crystal & symmetry & case & theory & remark & electron work function [eV] \\
\hline
Sc3Ru2Ni & P4/mmm & (110) surface, 6.7 Å film & vdW-DF-cx & - & 4.23 \\
monoclinic In$_{5}$Se(010) slab & No. 8 & 7.7 Å film & PBEsol & doubtful: the cells may differ in a second way, such as a distortion that only some of them made, so their differences needn't come from the stated change & 4.10 \\
CaCoMnGe2 & I-4m2 & (100) surface, 7.9 Å film & LDA & - & 4.08 \\
rhombohedral Fe$_{2}$Co$_{2}$Ge(0001) slab & No. 166 & 8.2 Å film & PBEsol & - & 4.16 \\
Cs2Ni3Te4 & Fmmm & (110) surface, 11.4 Å film & WC & - & 2.71 \\
monoclinic Ba$_{5}$Mg(100) slab & No. 12 & 13.6 Å film & HSE06 & - & 2.44 \\
tetragonal Co$_{2}$CuAl$_{3}$(110) slab & No. 123 & 4.0 Å film & SOGGA & - & 4.71 \\
La$_{3}$RuIn & - & film, in (10$\bar{1}$0) orientation,, about 13 Å thick (on the ordered crystal's own axes), with Sc for the outermost La & r²SCAN & - & 3.31 \\
tetragonal YFeIrSi$_{2}$(100) slab & No. 119 & 6.0 Å film & r²SCAN & - & 4.26 \\
monoclinic TiMoSe$_{4}$ & No. 8 & freestanding sheet, 3 layers & LDA & - & 5.73 \\
PdTl2 & I4/mcm & (101) surface, 10.9 Å film & HSE06 & - & 3.87 \\
Cr3Rh7 & C2/m & (100) surface, 13.2 Å film & vdW-DF-cx & not the ground state & 4.23 \\